At the r²SCAN level, Ni2Cu7Zn3 (space group I4/mmm) shows an absorption of a small sphere in water (400 to 700 nm) of 23 μm²/μm³ and an absorption of a small sphere in water (700 to 1350 nm) of 3.4 μm²/μm³.
According to r²SCAN, MgPd6Ag5 (space group Cmmm) has an absorption of a small sphere in water (400 to 700 nm) of 22 μm²/μm³ and an absorption of a small sphere in water (700 to 1350 nm) of 6.7 μm²/μm³.